compound, symmetry, case, method, result
Ti2PtPdSi2, "Pmn21, orthorhombic", uniaxially strained by -1.2% along [001], PET-OMat-S (machine-learned potential), "strain energy per atom 1.700 meV atom⁻¹; uniaxial stress (+ tensile, − compressive) -3.037 GPa"
HfZrNb2O8, "P2/m, monoclinic", "+3% uniaxial deformation along [010], cell otherwise fixed", PBE, "strain energy per atom 9.618 meV atom⁻¹; uniaxial stress (+ tensile, − compressive) 10.08 GPa"
Ti4CN3, "P4/mmm, tetragonal", "+2% uniaxial deformation along [001], cell otherwise fixed", GFN1-xTB (tight binding), "strain energy per atom 5.017 meV atom⁻¹; uniaxial stress (+ tensile, − compressive) 7.414 GPa"
Sc3Al2N5, "C2/m, monoclinic", "+3% biaxial strain parallel to (100), zero out-of-plane strain", PET-OMAD-S (machine-learned potential), strain energy per atom 27.58 meV atom⁻¹; direction-averaged in-plane stress σ_ip (positive for tension) 13.60 GPa